Calculated properties

An O atom (neighbours Ga at 1.81 Å (which has 4 O), Ga at 1.94 Å (6 O), Ga at 1.98 Å (5 O)) in amorphous InGaZnO_x (In/Ga/Zn molar ratio 1/4/1) (defect-free, quenched sample 1, 1 eV broadening, energy scale calibrated to ZnO's measured peak) was studied in r2SCAN with a full core hole (remark: not checked against measurements; a learned potential made the glass), where its absolute height of the 1st of 3 peaks in the oxygen K-edge absorption spectrum equals 1.10 Mb, its O K-edge absorption cross section at the 2nd of 3 peaks equals 0.89 Mb and its O K-edge absorption cross section at the 3rd of 3 peaks equals 0.73 Mb.
Mg on Sn's site in rutile SnO2 (space group P42/mnm) (net spin 2 μB at charge 0 and 1 μB at charge -1) was studied in r²SCAN (remark: the spin is unsure; a lower electronic state was found; depends on the cell's size; such energies were too low in their lab check), where its vertical emission energy for radiative capture of an electron by the defect in charge state 0 equals 1.41 eV and its vertical photoionization energy for hole emission from charge state 0 equals 0.37 eV.
Cleavage through a sheet of C on Al sites in the (10-10) plane of AlN (space group P63mc) (wurtzite structure, 1.62 C per nm² or 1 per 4 primitive cells of the plane, neutral cell, cut between atomic planes 1.79 Å apart, with Al and N outermost on both sides, with C on the relaxed surface after cleaving) was studied in r²SCAN (remark: may depend on the slab's thickness; on a k-mesh that may miss the band edges), where its theoretical slab Eg (incl. surface states) equals 1.01 eV.
Within HSE06 on r2SCAN+rVV10 geometries, polar orthorhombic (Pca21) ZrO2 with uncompensated vacancies on 3.12% of the O sites ((001) film at +2% biaxial strain, Zr32O62 cell, uniform polarization reversal with oxygen crossing the cation planes, through Pbcm) is found to have a theoretical bandgap (at the transition state) of 2.24 eV.